Calculated properties

Crystal; Space group; Functional; Result; experiment
sphalerite-type CdSe; -; r2SCAN+D4, averaged at 300 K; average hole effective mass 0.76 m_e; CdSe (P63mc): hole mass 0.6 m_e (density-of-states)
Ca2PI; R-3m; r2SCAN+rVV10, averaged at 300 K; average hole effective mass 1.91 m_e; -
PbSnS2; Pmc2_1, #26; r2SCAN, averaged at 300 K; average hole effective mass 0.49 m_e; -
TlInS2; C2/c; r2SCAN+rVV10, averaged at 300 K; average hole effective mass 0.44 m_e; -
defect chalcopyrite ZnAl2Te4; -; r2SCAN, averaged at 300 K; average hole effective mass 0.712 m_e; -
Tl2SnCl6; Fm-3m, #225; r2SCAN+rVV10, averaged at 300 K; average hole effective mass 1.53 m_e; -
RbCuSc2Se4; Cmcm; r2SCAN+rVV10, averaged at 300 K; average hole effective mass 0.62 m_e; -
LiAl3CO3; Cmc2_1, #36; r2SCAN, averaged at 300 K; average hole effective mass 3.83 m_e; -
α-BiBr; -; r2SCAN+rVV10, averaged at 300 K; average hole effective mass 0.62 m_e; -
InSeI; R3m; a calculation of effective masses (r2SCAN on HSE06+D3's structure, without spin-orbit coupling); "average hole effective mass 1.17 m_e; DOS effective mass of electrons m_de 0.17 m_e; minimum directional electron effective mass 0.16 m_e; maximum directional electron effective mass 0.21 m_e; interband spacing to the next-higher band at the electron band edge 4.06 eV; hole density-of-states effective mass 2.61 m_e"; -
pyrochlore Lu2Ge2O7; Fd-3m, #227; r2SCAN, averaged at 300 K; average hole effective mass 2.24 m_e; -
SrCaTiO4; I4mm; r2SCAN, averaged at 300 K; average hole effective mass 1.58 m_e; -
MgGeO3; R32, #155; r2SCAN, averaged at 300 K; average hole effective mass 4.15 m_e; -
InPS4; I-4, #82; r2SCAN, averaged at 300 K; average hole effective mass 1.01 m_e; -
CaGaAlO4; P1, #1; a calculation of effective masses (r2SCAN on HSE06's structure, without spin-orbit coupling); "average hole effective mass 9.98 m_e; DOS effective mass of electrons m_de 0.43 m_e; minimum directional electron effective mass 0.41 m_e; maximum directional electron effective mass 0.46 m_e; interband spacing to the next-higher band at the electron band edge 2.35 eV; hole density-of-states effective mass 13.28 m_e"; -
In3AsTe2Br2; P3m1, #156; r2SCAN+rVV10, averaged at 300 K; average hole effective mass 0.91 m_e; -